With PET-MAD-S 1.6 (machine-learned potential), we obtain for ZrSiS (P4/nmm) (+1.6% biaxial strain in the (110) plane) an energy relative to the unstrained structure of 6.829 meV/atom and an average in-plane stress (σ_xx + σ_yy)/2 (tensile > 0) of 3.901 GPa.
Calculations on MnCrSe₂ (P-3m1) (under 10 GPa pressure) with GGA-PBE (remark: not the ground state) yield a change in cell volume of -11.12 %.